Formula	Symmetry	Case	Functional	Remark	Result	expt.
Cu<sub>3</sub>FeHf<sub>4</sub>	Pmmm, orthorhombic	cadmium at the copper position (Cd<sub>Cu</sub>) (next to 4 Cu, 2 Fe and 8 Hf), 1 in every 12 substituted	HSE06	doubtful: the cells may differ in a second way, such as a distortion that only some of them made, so their differences needn't come from the stated change	DOS near E<sub>F</sub> (about ±0.4 eV) 0.567 states/eV per atom	-
RhNiTa	C2, monoclinic	-	HISS	doubtful: the cell and its end members may not have kept one structure	mixing energy relative to TaRh<sub>2</sub> and TaNi<sub>2</sub> in the Immm structure -78.82 meV atom⁻¹	-
B<sub>2</sub>NP	Pmc2<sub>1</sub>, orthorhombic	-	PBEsol	-	E<sub>f</sub> -0.44 eV/atom	-
wurtzite-stannite copper zinc silicon selenide	-	-	AM05	-	computed maximum bandgap in the neighbourhood of the Fermi energy 0.537 eV; computed energy gap between occupied and unoccupied states 0.537 eV	band gap = 2.2 eV (wurtz-stannite, indirect, E parallel to c, extrapolated to 0 K)